At the r²SCAN+rVV10 level, the band of the Si-O stretch of OH bonded to Hf and Si (mixed with the torsion of OH bonded to Si; 2 modes per cell) at the reacting site before the step Hf-O-H* + SiCl4 → Hf-O-SiCl3* + HCl (earlier: HfCl4 binds at O-H and loses Cl as HCl, then H2O replaces the grafted group's Cl with OH, releasing HCl (three times)) on α-cristobalite SiO2(101) with a single-silanol density of 4.9 nm⁻² (in-plane cell area of 1.6 nm²) (remark: such values missed their lab check in r2SCAN+rVV10) shows an ω_harm (intensity-weighted mean) of 843 cm⁻¹ and a harmonic frequency with H replaced by D of 731 cm⁻¹.